DFT results

We ran PET-OMat-S (machine-learned potential) on Al3N2P in P3m1 and found that its E_form is -0.90 eV/atom.
We ran MS2 on ordered PbS0.5Se0.25Te0.25 in Pm (remark: doubtful: it includes the strain energy of another functional's geometry) and found that its E_form is -0.45 eV/atom.